Simulation summary

α-Al2O3 (space group R-3c), C on O's site next to interstitial H, charge 0, spin 1/2, about C1 symmetry by DD-PBE0 on HSE06 geometries => net spin on all the Al atoms 0.10 electrons, net spin on all the C atoms 0.66 electrons, net spin on all the H atoms 0.07 electrons, net spin on all the O atoms 0.17 electrons
the reaction AlH2* → AlH* + H* on Mo(110) by RPBE//rev-vdW-DF2 (remark: no saddle, as the path falls straight to the products; the top lies below the separated reactants or products) => energy of the proposed path's top above the adsorbed reactant -0.02 eV
amorphous SiO2 with 4.1 OH per 100 Å² of surface, reaction O-H* + MoO2Cl2 → O-MoO2Cl* + HCl at a full inhibitor layer of (diethylamino)trimethylsilane (bound by SiMe3(NEt2) + H* → SiC3H9* + C4H11N; 2.8 per nm²), less one molecule per cell,, cell footprint 1.45 nm² by ωB97M-V//r2SCAN+rVV10 (remark: not checked against measurements; one patch of a glass that a learned potential made; the slab has a lower form) => transition-state energy (relative to the separated reactants) 0.31 eV, activation barrier (from the adsorbed state) 0.92 eV, reaction energy (from the separated reactants to the adsorbed products) -0.31 eV, reaction energy (from the separated reactants to the separated products) 0.08 eV
rearranged form of amorphous InGaZnO4 with OH, recoil ejection of OH from the surface, kick along the outward normal to the group OH as a whole, which has 1 O-Ga bond to the surface and whose O lies 1.33 Å below the highest atom, 1.16 nm² cell at 0 K, one trajectory after a recoil of 5.413 eV by r2SCAN molecular dynamics (remark: a learned potential made the glass) => greatest force pulling the OH back 2.91 eV/Å, rise of the OH at the greatest force 0.71 Å, angle of its flight from the normal (as the OH comes clear) 35 degrees, kinetic energy of its lateral motion (as the OH comes clear) 0.22 eV, kinetic energy of its rotation and vibration (as the OH comes clear) 0.00 eV, kinetic energy of the slab (as the OH comes clear) 0.13 eV
gaseous GeH3Cl, name: chlorogermane by ωB97X-D3(BJ) => Ge-H distance (center to ligand) 1.528 Å, Ge-Cl distance 2.152 Å, Cl-Ge-H angle 107 degrees, H-Ge-H angle 112 degrees
amorphous indium-gallium oxide (1:5 In:Ga), Ga atom (bonded to 5 O; 3.03 Å from the defect) at interstitial H (charge -1; as H on metal; nearest metals Ga at 1.6 Å, In at 2.5 Å, Ga at 3.0 Å, Ga at 3.2 Å and Ga at 3.5 Å) by r²SCAN (remark: such values missed their lab check; a learned potential made the glass; usually not the lowest form at this charge) => quadrupole coupling C_Q of ⁷¹Ga 22.2 MHz, field-gradient asymmetry η 0.55
clean TiN(100) surface, reaction toluidine → C7H8N* + H* (by N-H scission, with the H going to the surface's N; toluidine = p-toluidine), cell footprint 1.16 nm² by RPBE//r2SCAN+rVV10 (remark: r2SCAN+rVV10 missed its lab check on barriers) => activation barrier (from the adsorbed state) 0.99 eV, transition-state energy (relative to the separated reactants) 1.28 eV
hydroxylated monoclinic HfO2(-111), with 2.3 terminal OH and 2.3 bridging OH per nm², Al atom (bonded to 3 Cl, and to 2 O of the surface) of intact adsorbed AlCl3, coverage 0.76 per nm² by HSE06 ΔSCF on r2SCAN+rVV10 geometries (remark: its lab check passed, but had no case like this; its calibration, in a metal, may not carry over) => core-level Al 2p3/2 binding energy (from the vacuum level of the adsorbate-free surface, calibrated to one measured line) 79.58 eV
Ru(PF3)5(ads) → Ru(PF3)4(ads) + PF3(ads) on I-covered Ru(0001), initial I coverage 2.5 atoms nm⁻², 1.59 nm² of surface per periodic cell by rev-vdW-DF2 (remark: the layer has a lower arrangement that the search missed; the search may have missed a lower arrangement of the layer; the saddle is mainly another motion than the bond's breaking; a reactant or product has no intact minimum; further bonds break past the saddle) => Ru-P distance in the transition state (breaking bond) 2.35 Å, magnitude of the transition state's imaginary frequency (rigid slab) 55 cm-1, net Bader charge on the adsorbate in the transition state -0.19 e, zero-point correction to the forward barrier -0.02 eV
RP-structured Sr2TiO4, (001) film clamped to the lattice of LaNiO3, space group I4/mmm, the ideal Ruddlesden-Popper cell's axes a ≤ b, single domain at 0 K and fixed strain by GGA-PBEsol (remark: the same calculation in r2SCAN+rVV10 missed its lab check) => permittivity between fields of ±1 MV/cm (normal to the film) 23.2, polarization induced by 1 MV/cm (normal to the film) 1.96 μC/cm², energy density stored at 1 MV/cm (normal to the film) 0.98 J/cm³
diamond cubic silicon, substitutional In dopant adjacent to a substitutional B dopant (In_{Si}–B_{Si}), total magnetic moment 0 μB for q = 0 and 1 μB for q = -1 by HSE06 (remark: the spin is unsure; from an extrapolated curve; such barriers missed their lab check, and real ones can be far lower) => classical capture barrier from the configuration-coordinate curves (hole capture at charge -1) 0.08 eV
bare Co(0001) surface, reaction MoCl5 → MoCl4* + Cl* at a full inhibitor layer of 3-hexyne (bound by hexyne → C6H9* + ½ H2; 3.4 per nm²), cell footprint 1.47 nm² by r2SCAN+rVV10 (remark: not checked against measurements; from a constrained structure, not a true saddle) => transition-state energy (relative to the separated reactants) -1.50 eV
LaF3(0001), reaction La* + 3 F* + PMe3(g) → La vacancy + LaF3(PMe3)(g) at a top La atom (originally bonded to 9 F), 1.33 nm² cell by r2SCAN+rVV10 (remark: not checked against measurements) => overall reaction energy per atom removed 5.42 eV
Si3N4, recoiling N atom, β-Si3N4 structure, off the threefold axes, bonded to 3 Si, 182-atom cell at 0 K, kicked along [0.1 -0.05 -0.05 1], 38° from pointing at a bonded neighbour, on a line that passes 1.1 Å from the Si atom 1.4 Å ahead by r2SCAN molecular dynamics (remark: not checked against measurements; from the kinematics of one head-on collision with a free atom) => minimum Xe ion energy to give the threshold recoil (for any lasting damage) 56.5 eV, minimum electron energy to give the threshold recoil (for any lasting damage) 113 keV
Heusler SnNi2Li, relaxed using the r2SCAN functional by r2SCAN+SOC + Boltzmann transport with a constant mean free path (remark: the same calculation in r2SCAN missed its lab check; the lattice has imaginary phonons at 295 K in one or more functionals) => ordinary weak-field Hall coefficient at 295 K (negative if electron-like) 0.091 ×10⁻¹⁰ m³/C
a-In2O3, In atom (neighbours O at 2.04, 2.09 and 2.19 Å; nearest metal In at 3.19 Å; 2.46 Å from the defect) with the most spin in its sphere at an O vacancy holding one H (charge 0; as H on metal; the missing O was bonded to 3 In; nearest metals In at 2.1 Å, In at 2.5 Å, In at 2.5 Å, In at 3.3 Å and In at 3.6 Å) by r²SCAN (remark: not checked against measurements; a learned potential made the glass; it may ionize in a larger cell; this method's Ga and In couplings were 30 to 70% too small in two measured radicals; the isotropic part lacks core polarization; this form is never the stable one in HSE06) => isotropic ¹¹⁵In hyperfine coupling 4996 MHz, principal ¹¹⁵In hyperfine value (smallest in size) 4900 MHz, principal ¹¹⁵In hyperfine value (middle in size) 4903 MHz, principal ¹¹⁵In hyperfine value (largest in size) 5185 MHz